Simulation summary

crystal; symmetry; case; theory; remark; result
Ge(100)-(2×1) with one OH and one H coadsorbed on each dimer in a non-alternating arrangement along the row; -; "surface Ge atom (bonded to 3 Ge, and to Cl of the adsorbate; 1.7 Å below the adsorbate-free surface's top heavy atom) beside reacted HfCl4 (split into Cl3HHfO (with OH from the slab, on O) and Cl (on Ge)), coverage 0.78 × 10¹⁴ cm⁻²"; r2SCAN on r2SCAN+rVV10 geometries; other products may be lower; "Bader charge of Ge (ground state) 0.43 e; Bader charge of Ge (with the core hole, counting its charge) 0.18 e"
alpha-quartz GeO2; P3121; F on O's site next to a vacancy of Ge, charge -1, atom: Ge with 1 F at 1.72 Å and 3 O at 1.74 to 1.75 Å, 1.7 Å from the defect; r²SCAN; -; "Bader charge of Ge (ground state) 2.56 e; change in the Bader charge of Ge (from the perfect crystal) 0.04 e"